Relaxed structures from a DFT study of Cl on O's site next to Y on Zr's site in ZrO2 (P21/c)

They can include metastable forms and reference structures, such as a clean host or a free molecule. Learned potentials proposed many of the starting structures, and made any amorphous part.

A periodic cell (ClO95YZr47), relaxed in HSE06:
144
Lattice="-4.2653 -10.3944 -5.2491 4.2653 -10.3944 5.2491 -11.1837 5.1972 5.2491" pbc="T T T"
Zr -3.361 -10.178 -3.731
O -4.937 -9.073 -2.768
O -4.432 -11.712 -2.452
O -4.519 -6.575 -2.532
O -2.565 -14.698 -1.817
O -7.792 -9.506 -1.813
O -2.609 -9.514 -1.823
O -2.797 -4.501 -1.763
Zr -6.052 -10.606 -1.552
Zr -6.126 -5.503 -1.551
Zr -3.804 -13.223 -1.085
Zr -8.996 -8.027 -1.094
Zr -3.812 -8.028 -1.105
O -2.075 -17.324 -0.831
O -7.231 -12.112 -0.826
O -2.08 -12.111 -0.795
O -7.274 -6.955 -0.791
O -2.071 -6.967 -0.808
O -12.386 -6.915 -0.81
O -0.191 -19.432 -0.142
O -5.395 -14.339 -0.098
O -0.224 -14.319 -0.105
O -0.219 -9.151 -0.108
O -10.551 -9.127 -0.108
O -5.387 -9.139 -0.128
O -5.579 -4.021 -0.112
O -0.169 -4.023 -0.121
O -10.545 -3.932 -0.111
O -4.922 -11.665 0.132
O -10.074 -6.455 0.126
O -4.927 -6.492 0.103
O -3.237 -3.498 0.716
O -3.069 -13.881 0.808
O -8.223 -8.675 0.821
O -3.06 -8.69 0.804
O -13.338 -3.461 0.81
O -8.258 -3.45 0.835
Zr -1.343 -17.972 1.081
Zr -6.484 -12.764 1.094
Zr -1.351 -12.773 1.079
Zr -11.648 -7.575 1.104
Zr -6.499 -7.589 1.103
Zr -1.332 -7.604 1.108
Zr -11.616 -2.376 1.117
Zr -6.539 -2.376 1.128
Y -1.335 -2.473 1.176
Zr -4.285 -15.374 1.525
Zr 0.898 -15.384 1.537
Zr -9.398 -10.174 1.538
Zr -4.255 -10.183 1.518
Zr 0.944 -10.182 1.502
Zr -9.408 -4.986 1.539
Zr -4.268 -5.012 1.528
Zr 0.921 -5.002 1.532
Zr -4.25 0.208 1.532
O -2.581 -16.503 1.806
O -7.681 -11.273 1.829
O -2.543 -11.277 1.816
O -12.823 -6.064 1.821
O -7.678 -6.061 1.809
O -2.521 -6.083 1.812
O -7.701 -0.864 1.824
O -2.555 -0.804 1.8
O -0.787 -14.313 2.494
O -5.847 -14.245 2.511
O -5.826 -9.065 2.505
O -0.641 -9.092 2.516
O -10.961 -9.045 2.516
O -10.97 -3.854 2.52
O -5.828 -3.864 2.512
O -5.846 1.336 2.51
O -0.611 -3.956 2.598
O -5.373 -16.934 2.744
O -0.244 -11.791 2.731
O -10.488 -11.706 2.738
O -0.198 -6.574 2.744
O -5.371 -6.548 2.734
O -5.378 -1.332 2.733
O -5.357 -11.728 2.751
O -10.509 -6.53 2.752
O -10.524 -1.325 2.758
O -8.652 -14.703 3.418
O -3.554 -14.745 3.433
O -3.503 -9.521 3.426
O -3.482 -4.311 3.402
O -8.654 0.903 3.43
O 1.688 -9.587 3.457
O -8.657 -9.534 3.458
O -8.663 -4.333 3.46
Zr -6.938 -15.806 3.728
Zr -12.063 -10.597 3.727
Zr -6.91 -10.59 3.724
Zr -1.792 -10.619 3.709
Zr -12.082 -5.413 3.725
Zr -6.937 -5.413 3.723
Zr -1.765 -5.432 3.723
Zr -12.118 -0.237 3.738
Zr -6.939 -0.196 3.714
Cl 2.391 -12.485 3.845
Zr 0.131 -13.373 4.141
Zr -4.691 -8.012 4.148
Zr -4.684 -2.814 4.127
Zr -4.707 -13.214 4.153
Zr -9.768 -13.141 4.158
Zr -9.836 -8.009 4.161
Zr 0.471 -8.039 4.152
Zr -9.853 -2.806 4.161
Zr -9.858 2.402 4.155
O -2.975 -12.137 4.44
O -8.09 -6.967 4.403
O -2.975 -6.928 4.439
O -8.122 -1.711 4.427
O -8.082 -12.098 4.458
O -1.115 -9.155 5.127
O -6.268 -9.113 5.136
O -6.256 -3.922 5.116
O -0.67 -11.708 5.347
O -5.775 -6.449 5.333
O -10.94 4.037 5.288
O -10.938 -11.634 5.363
O -5.792 -11.64 5.378
O -10.932 -6.458 5.372
O -0.651 -6.477 5.357
O -10.96 -1.298 5.378
O -5.793 -1.245 5.35
O 1.199 -8.665 6.044
O -3.93 -3.466 6.022
O -3.946 -8.672 6.051
O -9.115 -8.619 6.118
O -9.124 -3.391 6.084
O -9.114 1.754 6.066
Zr -2.221 -7.589 6.339
Zr -7.369 -7.541 6.34
Zr -7.364 -2.341 6.306
Zr -5.085 -4.981 6.725
Zr -5.155 -10.15 6.787
O -8.401 -5.845 6.858
O -3.388 -6.059 7.046
O -8.555 -11.251 7.053
O -8.524 -0.845 7.052
O -6.637 -3.788 7.721
O -6.714 -9.037 7.756
O -6.175 -6.491 7.939
Zr -7.615 -5.173 8.866

A periodic cell (ClO95YZr47, charge -1, net moment 1 μB), relaxed in HSE06:
144
Lattice="-4.2653 -10.3944 -5.2491 4.2653 -10.3944 5.2491 -11.1837 5.1972 5.2491" pbc="T T T"
Zr -3.367 -10.18 -3.731
O -4.941 -9.074 -2.765
O -4.437 -11.715 -2.457
O -4.49 -6.579 -2.538
O -2.568 -14.699 -1.819
O -7.789 -9.509 -1.808
O -2.614 -9.523 -1.827
O -2.747 -4.539 -1.798
Zr -6.054 -10.609 -1.552
Zr -6.056 -5.447 -1.535
Zr -3.805 -13.223 -1.085
Zr -8.967 -8.013 -1.094
Zr -3.811 -8.027 -1.105
O -2.075 -17.323 -0.83
O -7.231 -12.118 -0.825
O -2.08 -12.111 -0.801
O -2.055 -6.992 -0.814
O -12.387 -6.917 -0.811
O -7.248 -6.947 -0.787
O -0.197 -19.442 -0.136
O -5.396 -14.338 -0.097
O -0.214 -14.32 -0.126
O -0.221 -9.161 -0.106
O -10.54 -9.123 -0.113
O -5.386 -9.144 -0.128
O -0.17 -4.025 -0.123
O -10.555 -3.937 -0.117
O -5.709 -4.007 -0.007
O -4.924 -11.667 0.129
O -10.071 -6.451 0.124
O -4.899 -6.509 0.119
O -3.24 -3.533 0.726
O -3.072 -13.879 0.8
O -8.222 -8.668 0.825
O -3.056 -8.699 0.802
O -13.342 -3.464 0.809
O -8.3 -3.415 0.86
Zr -1.349 -17.963 1.093
Zr -6.48 -12.769 1.096
Zr -1.343 -12.77 1.086
Zr -11.644 -7.576 1.097
Zr -6.499 -7.576 1.096
Zr -1.336 -7.603 1.108
Zr -11.609 -2.384 1.109
Zr -6.521 -2.379 1.128
Y -1.349 -2.477 1.167
Zr -4.264 -15.372 1.537
Zr 0.909 -15.386 1.531
Zr -9.398 -10.174 1.531
Zr -4.257 -10.183 1.52
Zr 0.93 -10.195 1.51
Zr -9.405 -4.978 1.539
Zr -4.29 -5.019 1.541
Zr 0.917 -5.003 1.53
Zr -4.26 0.206 1.525
O -2.573 -16.504 1.813
O -7.678 -11.269 1.819
O -2.564 -11.287 1.819
O -12.826 -6.067 1.813
O -7.681 -6.053 1.819
O -2.528 -6.095 1.822
O -7.705 -0.853 1.836
O -2.562 -0.809 1.8
O -0.805 -14.317 2.439
O -5.85 -14.25 2.511
O -5.83 -9.066 2.503
O -0.643 -9.085 2.516
O -10.96 -9.048 2.505
O -10.976 -3.859 2.521
O -5.841 1.339 2.508
O -0.615 -3.955 2.594
O -5.833 -3.862 2.561
O -5.369 -16.932 2.745
O -0.265 -11.778 2.714
O -10.49 -11.709 2.736
O -5.362 -11.732 2.749
O -0.196 -6.569 2.747
O -10.513 -6.534 2.745
O -5.379 -6.55 2.744
O -5.373 -1.333 2.745
O -10.513 -1.335 2.753
O -8.658 -14.712 3.424
O -3.544 -14.722 3.429
O -3.504 -9.516 3.425
O -3.482 -4.313 3.414
O -8.655 0.904 3.439
O 1.681 -9.588 3.462
O -8.66 -9.541 3.455
O -8.673 -4.341 3.476
Zr -6.936 -15.807 3.726
Zr -12.063 -10.598 3.725
Zr -6.911 -10.592 3.721
Zr -1.786 -10.631 3.712
Zr -12.084 -5.416 3.721
Zr -6.941 -5.411 3.735
Zr -1.767 -5.431 3.726
Zr -12.122 -0.24 3.72
Zr -6.939 -0.196 3.713
Cl 2.355 -12.498 3.836
Zr -4.692 -8.017 4.149
Zr -4.689 -2.817 4.14
Zr 0.11 -13.439 4.171
Zr -4.701 -13.216 4.157
Zr -9.777 -13.147 4.161
Zr -9.836 -8.01 4.153
Zr 0.468 -8.037 4.153
Zr -9.858 -2.807 4.167
Zr -9.863 2.397 4.156
O -8.081 -12.112 4.44
O -2.986 -12.126 4.445
O -8.088 -6.973 4.403
O -2.979 -6.924 4.444
O -8.122 -1.716 4.432
O -6.269 -9.112 5.132
O -1.121 -9.138 5.121
O -6.264 -3.924 5.141
O -5.778 -6.448 5.342
O -10.952 4.028 5.288
O -0.691 -11.673 5.361
O -10.939 -11.64 5.357
O -5.801 -11.632 5.371
O -10.925 -6.463 5.362
O -0.649 -6.473 5.359
O -10.955 -1.302 5.384
O -5.797 -1.247 5.355
O 1.195 -8.665 6.046
O -3.933 -3.466 6.035
O -3.947 -8.669 6.053
O -9.11 -8.619 6.106
O -9.131 -3.393 6.094
O -9.113 1.753 6.066
Zr -2.218 -7.588 6.339
Zr -7.372 -7.545 6.343
Zr -7.372 -2.347 6.313
Zr -5.091 -4.983 6.737
Zr -5.15 -10.157 6.788
O -8.405 -5.847 6.859
O -8.534 -11.258 7.021
O -3.392 -6.061 7.048
O -8.527 -0.843 7.052
O -6.647 -3.793 7.736
O -6.703 -9.038 7.751
O -6.181 -6.493 7.945
Zr -7.63 -5.189 8.875

A periodic cell (ClO95YZr47), relaxed in DD-r2SCAN (20.6% exact exchange):
144
Lattice="-4.2734 -10.3983 -5.2344 4.2734 -10.3983 5.2344 -11.1317 5.1992 5.2344" pbc="T T T"
Zr -3.365 -10.188 -3.718
O -4.937 -9.072 -2.75
O -4.418 -11.717 -2.452
O -4.505 -6.578 -2.53
O -2.58 -14.732 -1.788
O -7.792 -9.539 -1.784
O -2.623 -9.543 -1.794
O -2.806 -4.52 -1.739
Zr -6.036 -10.605 -1.545
Zr -6.11 -5.499 -1.544
Zr -3.796 -13.223 -1.082
Zr -8.973 -8.026 -1.09
Zr -3.803 -8.025 -1.1
O -2.049 -17.359 -0.851
O -7.19 -12.145 -0.847
O -2.056 -12.143 -0.814
O -7.234 -6.985 -0.811
O -2.048 -6.994 -0.827
O -12.333 -6.944 -0.827
O -0.194 -19.446 -0.131
O -5.384 -14.348 -0.09
O -0.227 -14.329 -0.097
O -0.223 -9.158 -0.099
O -10.524 -9.134 -0.1
O -5.376 -9.145 -0.119
O -5.564 -4.024 -0.104
O -0.171 -4.028 -0.115
O -10.518 -3.938 -0.103
O -4.898 -11.667 0.125
O -10.035 -6.457 0.12
O -4.903 -6.491 0.099
O -3.237 -3.475 0.733
O -3.073 -13.861 0.828
O -8.213 -8.652 0.842
O -3.063 -8.666 0.825
O -13.311 -3.438 0.83
O -8.246 -3.428 0.856
Zr -1.331 -17.985 1.08
Zr -6.457 -12.774 1.092
Zr -1.34 -12.783 1.077
Zr -11.607 -7.584 1.104
Zr -6.473 -7.597 1.102
Zr -1.319 -7.612 1.106
Zr -11.575 -2.384 1.116
Zr -6.513 -2.383 1.129
Y -1.325 -2.475 1.173
Zr -4.265 -15.386 1.521
Zr 0.903 -15.395 1.534
Zr -9.363 -10.184 1.533
Zr -4.235 -10.192 1.515
Zr 0.949 -10.194 1.501
Zr -9.374 -4.995 1.535
Zr -4.247 -5.018 1.524
Zr 0.925 -5.01 1.528
Zr -4.231 0.202 1.527
O -2.545 -16.483 1.781
O -7.63 -11.251 1.802
O -2.507 -11.255 1.789
O -2.486 -6.06 1.785
O -12.758 -6.041 1.795
O -7.63 -6.04 1.786
O -7.65 -0.841 1.799
O -2.518 -0.778 1.773
O -0.778 -14.314 2.495
O -5.824 -14.249 2.512
O -5.803 -9.066 2.505
O -0.632 -9.092 2.517
O -10.924 -9.047 2.517
O -10.933 -3.855 2.521
O -5.807 -3.864 2.513
O -5.822 1.338 2.51
O -0.602 -3.954 2.596
O -5.337 -16.944 2.731
O -0.223 -11.794 2.719
O -10.438 -11.715 2.725
O -5.321 -11.736 2.738
O -5.336 -6.553 2.722
O -0.176 -6.577 2.731
O -10.459 -6.536 2.738
O -10.473 -1.329 2.746
O -5.341 -1.337 2.721
O -3.546 -14.777 3.446
O -8.63 -14.736 3.432
O -3.496 -9.552 3.44
O -3.475 -4.339 3.415
O -8.629 0.876 3.445
O -8.634 -9.564 3.471
O 1.684 -9.618 3.47
O -8.641 -4.362 3.474
Zr -6.9 -15.808 3.719
Zr -12.009 -10.598 3.717
Zr -6.873 -10.59 3.716
Zr -1.769 -10.618 3.701
Zr -12.029 -5.41 3.717
Zr -6.9 -5.412 3.717
Zr -1.743 -5.429 3.714
Zr -12.064 -0.233 3.728
Zr -6.901 -0.194 3.706
Cl 2.415 -12.509 3.81
Zr 0.149 -13.371 4.133
Zr -4.676 -13.214 4.143
Zr -9.724 -13.144 4.147
Zr -9.789 -8.009 4.15
Zr -4.661 -8.011 4.137
Zr 0.488 -8.037 4.141
Zr -4.654 -2.81 4.117
Zr -9.811 2.406 4.144
Zr -9.807 -2.804 4.151
O -2.927 -12.17 4.407
O -8.018 -12.132 4.423
O -8.03 -6.995 4.374
O -2.928 -6.958 4.405
O -8.06 -1.742 4.393
O -1.096 -9.16 5.119
O -6.235 -9.12 5.129
O -6.222 -3.927 5.111
O -0.64 -11.708 5.329
O -10.876 -11.638 5.343
O -5.729 -6.451 5.316
O -0.617 -6.478 5.336
O -5.746 -1.245 5.331
O -10.883 4.037 5.27
O -5.745 -11.643 5.358
O -10.871 -6.46 5.351
O -10.898 -1.297 5.357
O 1.203 -8.643 6.049
O -3.911 -3.441 6.03
O -3.926 -8.65 6.057
O -9.077 -8.604 6.119
O -9.089 -3.371 6.092
O -9.082 1.781 6.074
Zr -7.321 -7.551 6.326
Zr -2.186 -7.598 6.322
Zr -7.316 -2.35 6.292
Zr -5.043 -4.988 6.708
Zr -5.112 -10.161 6.769
O -8.333 -5.83 6.819
O -8.484 -11.232 7.014
O -3.33 -6.037 7.005
O -8.45 -0.818 7.009
O -6.665 -9.043 7.74
O -6.591 -3.788 7.709
O -6.121 -6.497 7.914
Zr -7.561 -5.176 8.849

A periodic cell (ClO95YZr47, charge -1, net moment 1 μB), relaxed in DD-r2SCAN (20.6% exact exchange):
144
Lattice="-4.2734 -10.3983 -5.2344 4.2734 -10.3983 5.2344 -11.1317 5.1992 5.2344" pbc="T T T"
Zr -3.372 -10.191 -3.72
O -4.942 -9.075 -2.749
O -4.425 -11.721 -2.459
O -4.479 -6.583 -2.537
O -2.584 -14.734 -1.792
O -2.629 -9.553 -1.8
O -7.79 -9.541 -1.78
O -2.752 -4.56 -1.781
Zr -6.04 -10.609 -1.546
Zr -6.041 -5.444 -1.53
Zr -3.798 -13.225 -1.084
Zr -8.945 -8.012 -1.092
Zr -3.802 -8.025 -1.102
O -2.051 -17.359 -0.851
O -7.193 -12.151 -0.847
O -2.059 -12.143 -0.823
O -7.211 -6.974 -0.806
O -2.032 -7.02 -0.834
O -12.337 -6.947 -0.83
O -0.202 -19.457 -0.127
O -5.387 -14.348 -0.091
O -0.218 -14.33 -0.121
O -0.225 -9.169 -0.098
O -10.515 -9.131 -0.107
O -5.377 -9.149 -0.121
O -0.173 -4.032 -0.119
O -10.528 -3.944 -0.11
O -5.698 -4.017 0.003
O -4.902 -11.669 0.121
O -10.033 -6.454 0.116
O -4.877 -6.507 0.113
O -3.241 -3.515 0.742
O -3.076 -13.861 0.817
O -3.06 -8.677 0.82
O -8.213 -8.645 0.845
O -13.316 -3.443 0.828
O -8.288 -3.396 0.88
Zr -1.338 -17.977 1.09
Zr -6.455 -12.78 1.093
Zr -1.333 -12.781 1.08
Zr -11.605 -7.585 1.094
Zr -6.474 -7.586 1.094
Zr -1.324 -7.612 1.105
Zr -11.569 -2.393 1.106
Zr -6.499 -2.386 1.129
Y -1.341 -2.481 1.163
Zr -4.246 -15.385 1.531
Zr 0.914 -15.398 1.525
Zr -9.364 -10.185 1.525
Zr -4.239 -10.193 1.515
Zr 0.933 -10.209 1.507
Zr -9.371 -4.988 1.534
Zr -4.272 -5.026 1.539
Zr 0.919 -5.011 1.525
Zr -4.243 0.2 1.519
O -2.54 -16.488 1.787
O -2.531 -11.268 1.791
O -7.629 -11.248 1.79
O -2.496 -6.074 1.795
O -12.762 -6.044 1.786
O -7.634 -6.033 1.795
O -7.656 -0.83 1.811
O -2.528 -0.785 1.772
O -0.796 -14.32 2.433
O -5.828 -14.254 2.51
O -10.924 -9.051 2.503
O -5.808 -9.068 2.503
O -0.636 -9.086 2.516
O -10.94 -3.861 2.521
O -5.819 1.34 2.507
O -0.609 -3.954 2.591
O -5.813 -3.862 2.562
O -5.335 -16.943 2.73
O -0.247 -11.782 2.698
O -10.441 -11.719 2.722
O -5.328 -11.74 2.735
O -5.346 -6.556 2.732
O -0.176 -6.573 2.732
O -10.464 -6.541 2.73
O -10.463 -1.341 2.739
O -5.339 -1.338 2.733
O -3.535 -14.753 3.439
O -8.637 -14.746 3.436
O -3.497 -9.547 3.437
O -3.477 -4.342 3.428
O -8.638 -9.572 3.465
O 1.676 -9.62 3.472
O -8.652 -4.371 3.488
O -8.631 0.875 3.453
Zr -6.899 -15.811 3.715
Zr -12.01 -10.599 3.714
Zr -6.876 -10.594 3.712
Zr -1.764 -10.631 3.702
Zr -12.031 -5.415 3.711
Zr -6.906 -5.411 3.73
Zr -1.746 -5.431 3.716
Zr -12.068 -0.238 3.709
Zr -6.902 -0.194 3.705
Cl 2.379 -12.522 3.799
Zr -9.734 -13.151 4.149
Zr -4.671 -13.218 4.145
Zr -9.791 -8.011 4.139
Zr -4.663 -8.018 4.138
Zr 0.484 -8.036 4.14
Zr -4.661 -2.814 4.13
Zr -9.817 2.4 4.144
Zr 0.126 -13.439 4.161
Zr -9.812 -2.807 4.156
O -2.942 -12.159 4.412
O -8.018 -12.148 4.403
O -8.03 -7.002 4.372
O -2.934 -6.955 4.411
O -8.061 -1.748 4.398
O -6.237 -9.12 5.124
O -1.102 -9.144 5.113
O -6.231 -3.93 5.134
O -0.668 -11.674 5.345
O -10.879 -11.645 5.336
O -5.755 -11.637 5.35
O -10.866 -6.466 5.338
O -5.734 -6.452 5.323
O -0.617 -6.475 5.337
O -5.752 -1.248 5.335
O -10.895 4.027 5.269
O -10.895 -1.303 5.362
O 1.199 -8.645 6.048
O -3.916 -3.441 6.042
O -9.074 -8.605 6.103
O -3.928 -8.649 6.058
O -9.098 -3.373 6.101
O -9.082 1.779 6.073
Zr -7.326 -7.556 6.328
Zr -2.184 -7.598 6.321
Zr -7.326 -2.357 6.298
Zr -5.051 -4.991 6.718
Zr -5.108 -10.169 6.768
O -8.339 -5.832 6.818
O -8.463 -11.24 6.978
O -3.335 -6.04 7.006
O -8.454 -0.817 7.007
O -6.655 -9.046 7.734
O -6.603 -3.794 7.722
O -6.128 -6.501 7.919
Zr -7.578 -5.192 8.857

A periodic cell (ClO95YZr47), relaxed in r2SCAN:
144
Lattice="-4.2817 -10.4501 -5.2588 4.2817 -10.4501 5.2588 -11.1779 5.2251 5.2588" pbc="T T T"
Zr -3.373 -10.234 -3.737
O -4.954 -9.117 -2.764
O -4.427 -11.777 -2.463
O -4.514 -6.611 -2.54
O -2.588 -14.808 -1.792
O -7.817 -9.589 -1.789
O -2.63 -9.593 -1.798
O -2.812 -4.543 -1.745
Zr -6.054 -10.663 -1.55
Zr -6.127 -5.531 -1.549
Zr -3.81 -13.293 -1.089
Zr -9.006 -8.071 -1.098
Zr -3.818 -8.07 -1.107
O -2.056 -17.446 -0.858
O -7.215 -12.209 -0.855
O -2.063 -12.206 -0.822
O -12.376 -6.981 -0.835
O -7.26 -7.022 -0.818
O -2.055 -7.031 -0.834
O -0.198 -19.542 -0.131
O -5.407 -14.42 -0.093
O -0.232 -14.4 -0.098
O -10.565 -9.181 -0.101
O -5.399 -9.191 -0.12
O -0.227 -9.204 -0.101
O -10.559 -3.958 -0.104
O -5.587 -4.046 -0.104
O -0.175 -4.048 -0.117
O -4.913 -11.724 0.126
O -10.067 -6.488 0.121
O -4.918 -6.523 0.1
O -3.246 -3.492 0.739
O -3.086 -13.928 0.836
O -8.242 -8.693 0.85
O -3.075 -8.708 0.833
O -13.359 -3.452 0.839
O -8.275 -3.444 0.863
Zr -1.336 -18.07 1.088
Zr -6.48 -12.834 1.1
Zr -1.345 -12.843 1.084
Zr -11.648 -7.618 1.111
Zr -6.496 -7.631 1.11
Zr -1.324 -7.646 1.114
Zr -11.615 -2.391 1.123
Zr -6.536 -2.391 1.136
Y -1.326 -2.483 1.177
Zr -4.283 -15.458 1.526
Zr 0.903 -15.467 1.539
Zr -9.4 -10.23 1.538
Zr -4.255 -10.239 1.519
Zr 0.949 -10.241 1.505
Zr -9.411 -5.015 1.54
Zr -4.266 -5.039 1.528
Zr 0.924 -5.031 1.534
Zr -4.248 0.205 1.532
O -2.556 -16.562 1.786
O -7.659 -11.305 1.806
O -2.519 -11.309 1.793
O -12.806 -6.068 1.799
O -7.66 -6.068 1.79
O -2.498 -6.089 1.791
O -7.68 -0.844 1.804
O -2.529 -0.782 1.779
O -0.787 -14.386 2.505
O -5.852 -14.319 2.522
O -10.969 -9.092 2.528
O -5.831 -9.111 2.516
O -0.641 -9.137 2.528
O -10.979 -3.873 2.532
O -5.834 -3.883 2.523
O -5.849 1.345 2.521
O -0.613 -3.973 2.605
O -5.356 -17.03 2.744
O -0.225 -11.853 2.732
O -10.476 -11.774 2.739
O -5.355 -6.586 2.736
O -0.177 -6.61 2.745
O -5.36 -1.344 2.735
O -5.34 -11.795 2.751
O -10.496 -6.57 2.752
O -10.51 -1.336 2.76
O -3.493 -4.364 3.436
O -3.562 -14.851 3.465
O -8.665 -14.812 3.453
O 1.687 -9.666 3.488
O -8.668 -9.614 3.49
O -3.513 -9.603 3.46
O -8.676 -4.385 3.493
O -8.663 0.878 3.465
Zr -6.927 -15.891 3.738
Zr -12.055 -10.655 3.737
Zr -1.778 -10.674 3.72
Zr -6.899 -10.646 3.735
Zr -1.752 -5.461 3.733
Zr -12.074 -5.442 3.736
Zr -6.928 -5.443 3.736
Zr -12.111 -0.239 3.748
Zr -6.927 -0.199 3.726
Cl 2.415 -12.567 3.831
Zr -4.678 -2.83 4.135
Zr 0.142 -13.44 4.151
Zr -4.699 -13.284 4.16
Zr -9.765 -13.213 4.165
Zr -9.831 -8.053 4.166
Zr -4.684 -8.055 4.154
Zr 0.483 -8.081 4.158
Zr -9.849 -2.823 4.168
Zr -9.852 2.414 4.161
O -8.052 -12.195 4.44
O -2.943 -12.232 4.423
O -8.066 -7.031 4.39
O -2.944 -6.996 4.421
O -8.095 -1.752 4.41
O -1.109 -9.206 5.142
O -6.254 -3.947 5.133
O -6.267 -9.165 5.152
O -5.753 -6.483 5.341
O -10.924 4.058 5.296
O -0.645 -11.766 5.354
O -10.919 -11.695 5.37
O -5.768 -11.7 5.384
O -10.913 -6.492 5.377
O -0.623 -6.509 5.362
O -10.942 -1.303 5.383
O -5.77 -1.251 5.357
O -3.947 -8.691 6.089
O 1.2 -8.684 6.081
O -9.116 -8.646 6.149
O -3.933 -3.456 6.063
O -9.129 -3.387 6.123
O -9.122 1.793 6.106
Zr -7.349 -2.357 6.323
Zr -7.354 -7.585 6.357
Zr -2.199 -7.633 6.353
Zr -5.071 -5.009 6.737
Zr -5.141 -10.207 6.798
O -8.374 -5.859 6.846
O -8.523 -11.286 7.043
O -3.351 -6.065 7.033
O -8.49 -0.819 7.038
O -6.628 -3.806 7.744
O -6.701 -9.088 7.775
O -6.15 -6.531 7.952
Zr -7.596 -5.204 8.892

A periodic cell (ClO95YZr47, charge -1, net moment 1 μB), relaxed in r2SCAN:
144
Lattice="-4.2817 -10.4501 -5.2588 4.2817 -10.4501 5.2588 -11.1779 5.2251 5.2588" pbc="T T T"
Zr -3.379 -10.237 -3.738
O -4.959 -9.12 -2.763
O -4.433 -11.781 -2.469
O -4.491 -6.617 -2.547
O -2.591 -14.81 -1.795
O -7.816 -9.591 -1.786
O -2.636 -9.604 -1.801
O -2.774 -4.578 -1.774
Zr -6.057 -10.667 -1.551
Zr -6.072 -5.488 -1.538
Zr -3.811 -13.295 -1.09
Zr -8.983 -8.061 -1.099
Zr -3.818 -8.07 -1.109
O -2.058 -17.447 -0.859
O -7.218 -12.213 -0.854
O -2.064 -12.208 -0.828
O -2.043 -7.055 -0.84
O -12.379 -6.984 -0.838
O -7.241 -7.017 -0.814
O -0.205 -19.552 -0.128
O -5.41 -14.42 -0.093
O -0.223 -14.402 -0.117
O -10.559 -9.179 -0.108
O -5.4 -9.197 -0.122
O -0.229 -9.214 -0.099
O -10.571 -3.963 -0.109
O -0.179 -4.05 -0.119
O -5.703 -4.041 -0.014
O -4.916 -11.728 0.122
O -10.067 -6.486 0.118
O -4.896 -6.543 0.114
O -3.253 -3.521 0.744
O -3.088 -13.928 0.826
O -3.073 -8.717 0.83
O -13.364 -3.456 0.838
O -8.244 -8.689 0.853
O -8.312 -3.416 0.881
Zr -1.342 -18.063 1.096
Zr -6.478 -12.839 1.1
Zr -1.337 -12.842 1.09
Zr -11.646 -7.619 1.103
Zr -6.498 -7.622 1.103
Zr -1.33 -7.645 1.113
Zr -11.609 -2.398 1.115
Zr -6.516 -2.394 1.128
Y -1.341 -2.488 1.168
Zr -4.268 -15.456 1.535
Zr 0.911 -15.469 1.535
Zr 0.935 -10.254 1.51
Zr -9.402 -10.232 1.531
Zr -4.258 -10.241 1.52
Zr -9.409 -5.007 1.539
Zr -4.289 -5.047 1.538
Zr 0.918 -5.032 1.53
Zr -4.259 0.204 1.524
O -2.553 -16.567 1.788
O -7.66 -11.303 1.796
O -2.54 -11.319 1.795
O -12.809 -6.072 1.792
O -7.665 -6.063 1.8
O -2.506 -6.1 1.798
O -7.687 -0.837 1.815
O -2.538 -0.788 1.779
O -0.807 -14.391 2.459
O -5.857 -14.325 2.521
O -10.971 -9.096 2.516
O -5.836 -9.113 2.513
O -0.644 -9.132 2.526
O -10.985 -3.879 2.532
O -5.847 1.346 2.518
O -0.618 -3.973 2.601
O -5.839 -3.883 2.565
O -5.354 -17.029 2.744
O -10.479 -11.778 2.736
O -5.347 -11.8 2.749
O -0.244 -11.844 2.716
O -10.501 -6.575 2.745
O -5.364 -6.589 2.745
O -0.177 -6.606 2.746
O -5.356 -1.347 2.743
O -10.502 -1.347 2.754
O -3.493 -4.365 3.444
O -8.671 -14.821 3.456
O -3.553 -14.829 3.457
O 1.68 -9.668 3.49
O -8.673 -9.622 3.485
O -3.517 -9.599 3.459
O -8.685 -4.392 3.505
O -8.666 0.876 3.473
Zr -6.926 -15.894 3.736
Zr -12.056 -10.656 3.735
Zr -1.774 -10.684 3.72
Zr -6.902 -10.65 3.732
Zr -1.756 -5.461 3.735
Zr -12.076 -5.447 3.732
Zr -6.933 -5.442 3.746
Zr -12.117 -0.242 3.73
Zr -6.929 -0.202 3.722
Cl 2.382 -12.579 3.821
Zr -4.684 -2.833 4.144
Zr 0.122 -13.494 4.175
Zr -4.696 -13.289 4.163
Zr -9.773 -13.219 4.167
Zr -9.832 -8.056 4.158
Zr -4.687 -8.061 4.155
Zr 0.479 -8.08 4.157
Zr -9.855 -2.825 4.172
Zr -9.858 2.408 4.16
O -8.053 -12.208 4.424
O -2.952 -12.224 4.426
O -8.065 -7.038 4.389
O -2.95 -6.992 4.426
O -8.097 -1.758 4.416
O -6.269 -9.166 5.147
O -1.117 -9.191 5.135
O -6.263 -3.95 5.153
O -5.757 -6.483 5.348
O -10.936 4.049 5.296
O -10.919 -11.702 5.362
O -5.777 -11.694 5.377
O -0.657 -11.732 5.36
O -10.906 -6.498 5.366
O -0.623 -6.507 5.363
O -10.94 -1.307 5.387
O -5.775 -1.254 5.359
O -3.949 -8.69 6.091
O 1.196 -8.686 6.08
O -9.114 -8.646 6.138
O -3.937 -3.458 6.072
O -9.136 -3.389 6.131
O -9.123 1.791 6.106
Zr -7.359 -2.363 6.328
Zr -7.359 -7.589 6.359
Zr -2.198 -7.632 6.352
Zr -5.078 -5.012 6.746
Zr -5.136 -10.215 6.798
O -8.38 -5.862 6.847
O -8.506 -11.292 7.015
O -3.356 -6.068 7.035
O -8.494 -0.819 7.037
O -6.692 -9.089 7.769
O -6.639 -3.812 7.755
O -6.156 -6.534 7.957
Zr -7.611 -5.218 8.9
